Crystal & Space group & System & Theory & Result \\
\hline
NaInSe2 & R-3m & neutral H interstitial, 28-atom cell & PW91 & calculated widest band gap in the vicinity of the Fermi level 1.054 eV; calculated gap between the highest occupied and lowest unoccupied levels 0.000 eV \\
Bi2SeTe2 & R3m & sheet, 1 layer & PET-MAD-S 1.6+D3(BJ) (machine-learned potential) & cleaving energy 0.35 J/m^2 \\